bare TiN(100), reaction [C5H7O2]* + Zr(NMe2)4 → NMe2* + [C5H7O2]Zr(NMe2)3* (Zr(NMe2)4 = tetrakis(dimethylamido)zirconium) at a full inhibitor layer of acetylacetone (enol) (bound by Hacac → C5H7O2* + ½ H2; 3.4 per nm²), less one molecule per cell,, 1.78 nm² cell; r2SCAN+rVV10; dTS(Zr–O), reacting atoms 2.23 angstrom; dTS(N–Ti), reacting atoms 2.01 angstrom; dTS(Zr–N), reacting atoms 2.97 angstrom